First-principles data

crystal  symmetry  system  theory  remark  result
B19 VPt  -  -0.8% uniaxial strain along [010]  MACE-MPA-0 (machine-learned potential)  -  lowest optical phonon at the zone centre (negative if imaginary) 75.94 cm⁻¹
SrZrSi2O7  C2  -  BLYP  doubtful: it includes the strain energy of another functional's geometry  formation energy -3.19 eV per atom
dinickel boride (Ni2B)  I4/mcm  -2.4% uniaxial strain along [001]  PET-OMAD-S (machine-learned potential)  -  energy relative to the unstrained cell 4.377 meV/atom; uniaxial stress, positive in tension -6.930 GPa
Mg5Se2Te3  I-4m2  +1.6% uniaxial strain along [001], other dimensions held  hybrid DFT (HSE06)  -  calculated band gap 2.95 eV
Ta4NbN5  P-6m2  -  DFT-PBEsol  -  formation energy -1.33 eV per atom
ZrSnNi4  F-43m  at 2.5 GPa  DFT (LDA)  -  density of states within about 0.2 eV of the Fermi level 0.971 states/eV per atom
Nb4As3P  C2  -  DFT-PBEsol  -  formation energy -0.83 eV per atom
SrMg2Ti2O7  Imm2  -  hybrid DFT (HSE06)  -  calculated band gap 3.87 eV
CdGaSbS  R3m  -  MACE-MPA-0 (machine-learned potential)  -  highest zone-centre vibration of the computed cell 263.4 cm⁻¹
CaZnTe2  P-31m  -  AM05  -  volume 27.9 Å³ per atom
BeHg2MgTe4  I-4  -  DFT (r2SCAN)  -  volume 31.3 Å³ per atom
NbPb2CGe2  I-4m2  -  DFT-PBEsol  -  volume 22.3 Å³ per atom
CsKNaSb  P-3m1  -4.5% uniaxial strain along [11-20]  DD-r²SCANH  -  calculated band gap 1.35 eV
FePdPt2  P4/mmm  +1.5% uniaxial strain along [110]  DFT (r2SCAN)  -  lattice constant a 3.914 Å; lattice constant c 3.830 Å; density 15.64 g/cm³; mean distance to the nearest neighbour 2.738 Å; shortest distance from Fe to its first shell of neighbours 2.738 Å; longest distance from Fe to its first shell of neighbours 2.789 Å
B2CS  I-42d  -  DFT-PBEsol  -  electron effective mass 0.35 electron masses
ZrIr2Zn  P4/mmm  -  hybrid DFT (HSE06)  -  density of states within about 0.2 eV of the Fermi level 0.156 states/eV per atom; shear modulus (Hill average) 88.23 GPa; Young's modulus (Hill average) 233.6 GPa; elastic constant C11 303.5 GPa; elastic constant C12 156.3 GPa; elastic constant C13 193.4 GPa